Computed values

According to ωB97X-D3(BJ), the gas-phase protolysis Pt(OH)F5 + H2O → Pt(OH)2F4 + HF has a r(Pt–F) of the reacting bond in the first reactant of 1.87 Å, a BO_Mayer(Pt–F) of the reacting bond in reactant 1 of 0.81, a net charge on the Pt atom in reactant 1 by Hirshfeld partitioning of 0.97 e, a d(H–O) of the reacting bond in the second reactant of 0.96 Å and a BO_Mayer(H–O) of the reacting bond in reactant 2 of 1.00.
At the ωB97X-D3(BJ) level, the transition state for the gas-phase protolysis reaction Pt(OH)F₅ + H₂O → Pt(OH)₂F₄ + HF (triplet PES, step 1/2) shows a length of the Pt–F bond that is cleaved in the reaction of 2.13 Å, a Mayer bond order (MBO) of the Pt–F bond cleaved during the reaction of 0.31, a length of the H–O bond that is cleaved in the reaction of 3.60 Å, a Mayer bond order (MBO) of the H–O bond cleaved during the reaction of 0.00, a Pt-O bond distance (bond that forms during the reaction) of 3.93 Å and a MBO of the Pt–O bond that forms in the reaction of 0.00.